Compound; Symmetry; Theory; Remark; Total magnetic moment per atom [μB per atom]
TiRe3N6; P63/mcm, #193; DFT (r2SCAN); the magnetic order is undecided; 0.00